DFT results

rev-vdW-DF2 with HSE06 band edges run on monoclinic HfO2 (P21/c), Se on O's site, on the 4e site with 3 Hf + 1 O neighbours at a mean 2.19 Å, with the pure elements as reservoirs (remark: not checked against measurements) finished: ΔHf (EF = E_VBM + Eg/2) = 6.59 eV, most stable charge state with the Fermi level at midgap = 0.00 e
ωB97X-D3(BJ) run on gaseous GeEt3Cl⁺, doublet, cation of: chlorotriethylgermane finished: largest ∠C–Ge–Cl = 112 degrees
rev-vdW-DF2 run on cyclo[C(CCH2)CHCH(O)CHCH]_ads → cyclo[C(CCH)CHCH(O)CHCH]_ads + H_ads at the ruthenium (10-11) surface finished: d(C–H) at the transition state for the bond being cleaved = 1.58 Å, TS imaginary mode frequency with a frozen slab (absolute value) = 885 cm-1, net QTAIM charge on the adsorbate in the transition state = -1.32 e, ZPE correction to the forward barrier = -0.13 eV
RPBE on rescaled r2SCAN geometries run on WC (P-6m2), free-standing 1.09 nm diameter [2-1-10] nanowire, 26 atoms per repeat, as W13C13 (remark: functionals differ widely on its moments; its moments gain little, and may vanish with more k-points; another spin state competes) finished: Fermi-level DOS per atom = 0.425 states/(eV atom)
HSE06 ΔSCF on r2SCAN+rVV10 geometries run on hydroxylated α-Al2O3(0001), with 15.3 bridging OH per nm², surface O atom (bonded to H and Al, and to Si of the adsorbate; donating 2 H bonds to O; 0.3 Å above the adsorbate-free surface's top heavy atom) beside intact adsorbed SiH2Cl2, coverage 0.73 per nm² (remark: its lab check passed, but had no case like this; a bond of the surface opens) finished: O 1s core ionization energy (relative to the vacuum level of the surface with no adsorbate, calibrated using one experimental peak) = 536.99 eV, ΔEB(O 1s) relative to the substrate line = 2.83 eV
r2SCAN with half a core hole run on amorphous InGaZnO_x (In/Ga/Zn molar ratio 4/1/1), O atom (neighbours In at 2.14 Å (which has 5 O), In at 2.18 Å (5 O), In at 2.22 Å (4 O), In at 2.23 Å (5 O); 2.48 Å from the defect) at an O vacancy (charge 0; the missing O was bonded to 3 In; nearest metals In at 1.5 Å, In at 1.9 Å, In at 2.9 Å, In at 3.5 Å and In at 3.7 Å) (remark: such values missed their lab check; a learned potential made the glass; the structure isn't a minimum in HSE06) finished: O K-edge absorption onset shift relative to the same atom without the defect = -0.49 eV, O K-edge NEXAFS centroid shift referenced to the same atom without the defect = -0.37 eV
optB88-vdW//rev-vdW-DF2 run on reaction cyclo[CH2CH2CH2CHCHCH]* → chd* + H* on Si-terminated Mo5Si3(110), chd: 1,3-cyclohexadiene (remark: not checked against measurements) finished: ΔE_rxn (species adsorbed separately) = -0.30 eV
HSE06 (relaxed in HSE06) run on F at an interstitial site in amorphous In-Ga-Zn oxide (In:Ga:Zn = 5:1:6 at. ratio), at a site where it rests at charge -1 as a fluoride ion, with F bonded to Zn at 1.98 Å, In at 2.14 Å, Zn at 2.29 Å, Fermi level at the conduction band minimum, against ½F2 (remark: a learned potential made the glass; not checked against measurements; one site in one model) finished: E_f (q = -1) = -3.44 eV